Compound  Symmetry  System  Theory  Remark  ΔE_sub [eV]
Fe1 Ir4 P3 Y2  C222  Au incorporated on the Ir sublattice (site 2 of 3), substituted fraction x = 1/12  hybrid DFT (HSE06)  -  2.36
Ag1 Ga1 O2  Pna2_1  Zn incorporated on the Ga sublattice, substituted fraction x = 1/8  PET-OMat-S+D3(BJ) (machine-learned potential)  -  2.25
Ge5Si  P21  Sn substituting for Ge (site 2 of 5), 1 in 20  r²SCAN+SOC  doubtful: it includes the strain energy of another functional's geometry  0.41
wurtzite-stannite Cu2ZnGeS4  -  Ir incorporated on the Zn sublattice, substituted fraction x = 1/4  vdW-DF-cx  doubtful: it includes the strain energy of another functional's geometry  3.03
Ag1 In2 Ni1 Pd1  P3m1  Au incorporated on the Pd sublattice (next to 6 Ag, 2 In and 3 Ni), substituted fraction x = 1/6  DFT (PBEsol)  -  0.19
C2 Mg1  P4_2/mnm  Mo incorporated on the Mg sublattice, substituted fraction x = 1/16  DFT (r2SCAN)  -  2.17
NiSeS  P213  Pd substituting for Ni, 1 in 8  DFT (PBEsol)  -  0.23
L12 TaRh3  -  Pb incorporated on the Rh sublattice, substituted fraction x = 1/24  hybrid DFT (HSE06)  -  1.88
As3 P1 Sn2 Zn2  C2  S incorporated on the P sublattice, substituted fraction x = 1/4  DFT-LDA  doubtful  -0.12
Ag1 Hf1 Zr1  P4/nmm  Au incorporated on the Ag sublattice, substituted fraction x = 1/8  hybrid DFT (HSE06)  doubtful: it includes the strain energy of another functional's geometry  -0.72
Ni1 Si1  Pmmn  C incorporated on the Si sublattice, substituted fraction x = 1/16  hybrid DFT (HSE06)  -  4.12
Cu1 K4 O2 Rb1 Se1  P4/mmm  Ba incorporated on the Rb sublattice, substituted fraction x = 1/4  DFT (r2SCAN)  -  -0.64
1T'-TaTe2  C2/m  Bi incorporated on the Te sublattice (site 3 of 3), substituted fraction x = 1/18  r²SCAN+SOC  doubtful: it includes the strain energy of another functional's geometry  1.28
Au2 Ca3 Ga7  C2/m  Hf incorporated on the Ca sublattice (16-fold site), substituted fraction x = 1/9  SevenNet-0 (machine-learned potential)  -  0.88
Se1 Te1 Zr1  -  Bi incorporated on the Se sublattice in a sheet, substituted fraction x = 1/12  DFT-LDA  doubtful: it includes the strain energy of another functional's geometry  2.06
Cu4 Mg1 Y1  F-43m  Ni incorporated on the Cu sublattice, substituted fraction x = 1/16  DFT (PBEsol)  doubtful  -0.14
inverse Heusler Fe2CoGe  -  Sc incorporated on the Fe sublattice (next to 4 Fe and 4 Ge), substituted fraction x = 1/16  SOGGA  doubtful: it includes the strain energy of another functional's geometry  0.60
Ba2IrCuO6  Fm-3m  Ag substituting for Cu, 1 in 4  DFT (PBEsol)  doubtful  1.36
Bi2 Ge1 Te4  R-3m  Ag incorporated on the Ge sublattice, substituted fraction x = 1/4  hybrid DFT (HSE06)  doubtful: it includes the strain energy of another functional's geometry  0.33
Al3 Pd2 Pt1 Zr3  P31m  Au incorporated on the Pd sublattice, substituted fraction x = 1/6  MACE-MPA-0 (machine-learned potential)  -  0.33
Mo4SSeTe6  P1  Nb substituting for Mo (site 2 of 4), 1 in 16  rev-vdW-DF2  doubtful: it includes the strain energy of another functional's geometry  -1.41
stannite-type Cu2ZnGeSe4  -  Ti incorporated on the Ge sublattice, substituted fraction x = 1/4  BLYP  doubtful: it includes the strain energy of another functional's geometry  -2.57
Hf5 Te4  I4/m  Br incorporated on the Te sublattice, substituted fraction x = 1/12  hybrid DFT (HSE06)  doubtful: it includes the strain energy of another functional's geometry  1.01
As1 Ga5 In2 P6  P1  Pb incorporated on the In sublattice (next to 2 As and 2 P), substituted fraction x = 1/4  DFT (PBEsol)  -  1.51
WSnO4  P213  In substituting for Sn, 1 in 4  DFT (r2SCAN)  -  0.67
Co1 Sn2 Zr6  P-62m  Hf incorporated on the Zr sublattice (13-fold site), substituted fraction x = 1/18  DFT-LDA  doubtful: it includes the strain energy of another functional's geometry  0.21
AgCuInGaSe4  I-4  Tl substituting for In, 1 in 4  hybrid DFT (HSE06)  doubtful: it includes the strain energy of another functional's geometry  1.10
Ba3ZrTa2O9  P4/mmm  N substituting for O (site 2 of 4), 1 in 18  DFT (PBEsol)  -  2.60
cubic perovskite RbMgCl3  -  Pb incorporated on the Mg sublattice, substituted fraction x = 1/7  DFT (PBEsol)  -  2.72
ZnO2  Pa-3  As substituting for Zn, 1 in 16  MACE-MPA-0 (machine-learned potential)  -  1.36
La3 Ni1 Pd2 Sn3  P31m  Al incorporated on the Sn sublattice, substituted fraction x = 1/9  DFT (PBEsol)  -  0.47
Zn3 Zr1  Pm-3m  Ta incorporated on the Zr sublattice, substituted fraction x = 1/8  hybrid DFT (HSE06)  -  0.80